Compound	Symmetry	System	Method	Remark	Result
gas-phase oxidative addition Ir(EtCp)(CO) + NH3 → IrH(EtCp)(NH2)(CO)	-	-	ωB97X-D3(BJ)	-	N–H distance in the product (broken bond) 2.44 Å; MBO of the broken N–H bond in the product 0.02; length of the newly formed Ir–N bond in the product 2.06 Å; MBO(Ir–N) for the new bond in the product 0.81; length of the newly formed Ir–H bond in the product 1.58 Å; MBO(Ir–H) for the new bond in the product 0.87
orthorhombic YF3	Pnma	yttrium-site calcium	r²SCAN	-	unpaired electron count at charge 0 1; unpaired electron count at charge -1 0.0
GaN, layered hexagonal, buckling suppressed by constraint, cation-site dopants Zn (8.33%) and Sn (8.33%)	-	fully relaxed Ga40Zn4Sn4N48 supercell, one special quasi-random structure	r²SCAN+rVV10	-	cell volume normalised by the number of cation sites 22.87 Å³; c/a 1.425
one antimony atom adsorbed on the bare (0001) face of β-phase Si3N4	-	unreacted with the surface	HSE06+D3(BJ)//r²SCAN+rVV10	the same calculation in r2SCAN+rVV10 missed its lab check; the surface is metastable, as it has a lower form	atomic binding energy to the surface, referenced to the atom in vacuum (positive if bound) 3.24 eV
NiSi2	Fm-3m	-	r²SCAN	-	mean net atomic charge of Ni from Bader (QTAIM) analysis -0.97 e; mean net atomic charge of Si from Bader (QTAIM) analysis 0.49 e
amorphous In-Ga-Zn oxide (In:Ga:Zn = 2:1:3)	-	In atom (bonded to 6 O; 3.15 Å from the defect) (the lower in shift of 2 such) at interstitial H (charge -1; as a hydroxyl; nearest metals Zn at 2.5 Å, In at 2.7 Å, Zn at 2.7 Å, Zn at 2.8 Å and In at 3.1 Å)	r²SCAN	not checked against measurements; a learned potential made the glass; metals trap two of the electrons, and in HSE06 such forms are almost never as stable as charge +1; includes a lasting rearrangement of the glass; without the cell's charged background, about 0.2 eV higher per unit of positive charge; with the core hole its sign may differ	In 1s XPS binding energy shift (initial-state approximation) referenced to the mean of all In sites in the defect-free film -0.53 eV; initial-state indium 1s core-electron binding energy minus that of the same atom without the defect -0.16 eV
HfSiO4	I41/amd	F on O's site next to a vacancy of Hf, charge -3, atom: F with 1 Si at 1.62 Å and 1 Hf at 2.40 Å, part of the defect	r²SCAN ΔSCF	such values missed their lab check, which had only other elements	ΔE_B(F 1s) relative to F_O (q = +1) -2.21 eV; initial-state F 1s binding-energy shift with respect to the F_O defect with charge +1 -2.31 eV; final-state contribution to the F 1s core-level shift relative to F on the O site in charge state +1 0.10 eV
RuAl	Pm-3m	vacancy-mediated migration of gallium, substitutional on the Al site, paired with an Al vacancy, chemical potentials limited by the elemental phases or spontaneous vacancy formation, competing compounds neglected	PBEsol on r²SCAN geometries	the same calculation in r2SCAN missed its lab check; a structure wasn't relaxed in its final electronic state; an upper bound; the vacancy wasn't relaxed in its final electronic state; diffusion in real samples may be far faster	activation energy of diffusion with equilibrium vacancies, Ru-rich 5.65 eV; activation energy of diffusion with equilibrium vacancies, Al-rich 6.90 eV
uncovered amorphous Al2O3 surface	-	ligand transfer O* + NbCl5 → O-NbCl4* + Cl*, which hands Cl to a top Al atom (originally bonded to 3 O), in-plane supercell area: 1.11 nm2	HSE06-D3(BJ)//r²SCAN+rVV10	not checked against measurements; a higher saddle may lie on the way; a ligand has nearly transferred in the adsorbed state; one patch of a glass that a learned potential made	activation energy from the adsorbed state 0.81 eV
fluorinated (-111) surface of monoclinic HfO2 with 18.3 F atoms per nm²	-	C atom (bonded to H, 2 C and Co; one of 5 alike) of intact adsorbed CoCp(CO)2, adsorption density 0.76 nm⁻²	r²SCAN on r²SCAN+rVV10 geometries	the surface is metastable, as it has a lower form; a bond of the surface opens	Q_Bader of C (ground state) -0.08 e; Bader charge of C with the core hole (hole charge included) -1.19 e; gain in QTAIM electron population of the adsorbate due to the core hole (exaggerates the charge transfer) 0.07; range (max − min) of C 1s shifts over like atoms in the initial-state approximation 0.32 eV
4H-SiC	P63mc	Mg on Si's site next to Sc on Si's site, 4H polytype, charge 0, spin 3/2, on the hexagonal site of Si and the quasi-cubic site of Si, about Cs symmetry, nucleus: C with 2 Si at 1.82 Å, 1 Mg at 2.08 Å and 1 Sc at 2.10 Å, with the most spin	r²SCAN on HSE06 geometries	the ground state is unsure; in a test radical the isotropic part was over 25% off the all-electron value	¹³C Fermi contact term a 29.2 MHz; ¹³C anisotropic hyperfine parameter b (A∥ = a + 2b) 17.9 MHz
B diffusing outward at the Ru(10-11) surface	-	1.5 B/nm², subsurface (≤ 2.15 Å deep) → surface, most stable site of each	BEEF-vdW on rescaled rev-vdW-DF2 geometries	not checked against measurements; a host atom moved far off its site	overall ΔE‡ (no ZPE correction) 0.49 eV
reaction Rh(CH2CHCHCH2)(Cp)* → Rh(Cp)* + CH2CHCHCH2* on Rh(111)	-	-	rev-vdW-DF2	this method missed its lab check; an adsorbate's ring lies on the surface, and has nearly left its metal; DFT didn't follow the whole path	activation energy from the adsorbed reactant 0.64 eV
fluorinated β-phase Ga2O3(010) with 11.6 F per square nanometre	-	ligand transfer F* + PCl3 → Cl* + PFCl2, which hands Cl to a top Ga atom (originally bonded to 3 F and 2 O), in-plane supercell area: 1.37 nm2	rev-vdW-DF2//r²SCAN+rVV10	r2SCAN+rVV10 missed its lab check on barriers; the surface is metastable, as it has a lower form	activation energy from the adsorbed state 0.52 eV; apparent activation barrier relative to the separated reactants -0.16 eV; barrier for the reverse step, starting from the adsorbed products 0.76 eV
Cu	Fm-3m	ordered alloy with Sb substituting for 1 of 16 Cu atoms, charge-neutral Cu15Sb supercell (Im-3m)	r²SCAN	-	average lattice parameter a referred to the host unit cell 3.647 Å
gaseous ScCl2(NMe2)⁻	-	doublet, anion of: dichloro(dimethylamido)scandium	ωB97X-D3(BJ)	-	Hirshfeld atomic charge of Sc 0.22 e; q_Hirshfeld per Cl atom -0.41 e; Hirshfeld charge of the dimethylamido group -0.40 e; spin population (Hirshfeld) of the scandium atom 0.93; Hirshfeld spin population on each Cl atom 0.02; Hirshfeld spin population of the NMe2 group 0.03